Simulation summary

Task: estimate the HISS result for a V_O + H + F complex near the a-HfO2/a-In2O3 interface (a-HfO2 side of interface 1, d = 0.0 Å) (remark: one site in one model; shallow levels aren't counted).
Answer: only stable charge state within the gap of amorphous In2O3 2 e